Calculated properties

* formation of Mo((CH₃)₃CN)* and O* from MoO((CH₃)₃CN)* on the (110) surface of molybdenum: optB88-vdW//rev-vdW-DF2 (remark: this method puts whole depositions too far uphill; a ligand is bound by another atom than usual; a bond is so stretched that an adsorbate may be little more than its pieces) reaction energy with each species adsorbed separately -0.14 eV
* CaPdSn₂ (Cmcm, No. 63), at the r2SCAN equilibrium geometry, lattice constants ordered a < c < b: LAK + Boltzmann transport with a constant mean free path (remark: the same calculation in r2SCAN missed its lab check; a component's sign depends on the scattering that is assumed) ordinary low-field Hall coefficient RH for B ∥ a at 295 K (negative for electrons) -2.00 ×10⁻¹⁰ m³/C, weak-field ordinary Hall coefficient at 295 K with the magnetic field along the b axis 4.34 ×10⁻¹⁰ m³/C, low-field ordinary RH (295 K, H ∥ c) 3.03 ×10⁻¹⁰ m³/C, ordinary Hall coefficient R0 in the weak-field limit at 295 K, averaged over directions (negative for electron-like carriers) 1.79 ×10⁻¹⁰ m³/C